| compound | symmetry | functional | remark | ΔE_mix vs. Pmm2 Au4In3Sb and Pmm2 Au4Sn3Sb [meV per atom] |
|---|---|---|---|---|
| orthorhombic Au4InSn2Sb | Pmm2 | HSE06 | doubtful: the cell and its end members may not have kept one structure | 0.340 |